DFT results

formula  space group  system  functional  remark  result
Sr3WO6  P2_1/c, No. 14  niobium on the tungsten site (Nb_W), Δμ at the growth limit of lowest defect ΔHf  r²SCAN with HSE06 band edges  further charges may be stable  formation energy with Fermi level in mid gap 0.10 eV
Ti4Co3Rh  R-3m, No. 166  -  r²SCAN with spin–orbit coupling  -  magnetic anisotropy constant 0.0089 MJ/m³; magnetic anisotropy energy 0.0020 meV per magnetic atom
Ba3Au2Si4  C2/m, No. 12  197Au Mössbauer spectrum  r2SCAN  -  quadrupole splitting (Au) 4.13 mm/s; field gradient Vzz (Au) 38.6 ×10²¹ V/m²; field gradient's asymmetry (Au) 0.23
PdSn4 deposited on Ga2AsP(001)  -  -  r2SCAN  -  interface energy 0.65 J/m²
Ti2CoAl  I4/mmm, No. 139  -  r2SCAN  -  plasma frequency 2.29 eV; rms Fermi velocity 2.11 ×10⁵ m/s; resistivity times mean free path 21.8 ×10⁻¹⁶ Ω m²; lowest plasma frequency 1.87 eV; highest plasma frequency 2.47 eV; resistivity times mean free path along best axis 18.8 ×10⁻¹⁶ Ω m²
NiIrB  Fdd2, No. 43  -  r²SCAN with spin–orbit coupling  -  orbital moments (spins along c, Ir) 0.012 μB; orbital moments (spins along b, Ni) 0.018 μB; orbital moments (spins along b, Ir) 0.013 μB
Cs2PtI6  Fm-3m  holes  HSE06 with spin–orbit coupling  -  Seebeck coefficient at 900 K (doping 1e+18 per cm³) 366 μV/K; Seebeck coefficient at 900 K (doping 1e+19 per cm³) 573 μV/K; Seebeck coefficient at 900 K (doping 1e+20 per cm³) 382 μV/K; Seebeck coefficient at 900 K (doping 1e+21 per cm³) 190 μV/K
Li2MgSi  P-43m  interstitial H  DD-RSH-CAM  further charges may be stable  transition level above valence band (+1/-1) 0.07 eV; transition level below conduction band (+1/-1) 0.37 eV
Ni2Rh6Pt  C2/m, No. 12  -  r²SCAN with spin–orbit coupling  -  orbital moments (spins along [0.74 0 1], Pt) 0.032 μB; orbital moments (spins along b, Ni) 0.047 μB; orbital moments (spins along b, Pt) 0.057 μB
CoIr  Pmma, No. 51  -  r²SCAN with spin–orbit coupling  -  orbital moments (spins along c, Co) 0.076 μB; orbital moments (spins along c, Ir) 0.051 μB; orbital moments (spins along a, Co) 0.076 μB; orbital moments (spins along a, Ir) 0.039 μB
ScMgRh4Al2  P4/mmm  -  r2SCAN  -  permittivity at 633 nm (ε1) -0.34
Bi12SiO20  I23  -  r2SCAN  -  electron polaron mass 1.4 m_e